At the r2SCAN+rVV10 level, a free-standing (111) film of 3 cation layers cut from polar orthorhombic (Pca21) HfO2 (polar axis c, with 4 H2O taken up on each face per 45 Å² cell) (remark: not checked against measurements) shows a mean distance from OH to its 2 neighboring cations at the surface with negative polarization charge of 2.13 Å, an average Bader charge of OH coordinated to 2 cations on the negatively polarized surface of -0.68 e, a mean Bader charge of H2O bound to no cations (at the polarization's negative face) of 0.01 e, a mean bond distance to the cation for 1-coordinate H2O on the negatively polarised face of 2.26 Å and a mean q_Bader of H2O bound to 1 cation (P− surface) of 0.01 e.
According to r2SCAN+rVV10, an unsupported 6-cation-layer Hf0.5Zr0.5O2 (001) slab cleaved from the monoclinic P21/c phase (Hf and Zr on alternating planes, each surface covered with 2 H2O per 27 Å² cell) (remark: not checked against measurements; sensitive to the arrangement of H) has an average bond length d of OH with 2 cation neighbors on the lower-vacuum-level side of 2.18 Å, an average net Bader charge of OH with 2 cation neighbors at the lower-vacuum-level surface of -0.70 e, an average bond length of 1-fold cation-coordinated H2O at the termination with the lower vacuum level of 2.34 Å and a ⟨q_Bader⟩ for H2O coordinated by 1 cation on the lower-E_vac surface of 0.02 e.
According to r2SCAN+rVV10, a free-standing (111) film of 5 cation layers cut from polar orthorhombic (Pca21) ZrO2 (polar axis c, with 6 H2O taken up on each face per 46 Å² cell) (remark: not checked against measurements) has a mean distance from OH to its 2 neighboring cations at the surface with negative polarization charge of 2.16 Å, an average Bader charge of OH coordinated to 2 cations on the negatively polarized surface of -0.69 e, a mean Bader charge of H2O bound to no cations (at the polarization's negative face) of 0.00 e, a mean bond distance to the cation for 1-coordinate H2O on the negatively polarised face of 2.25 Å and a mean q_Bader of H2O bound to 1 cation (P− surface) of 0.00 e.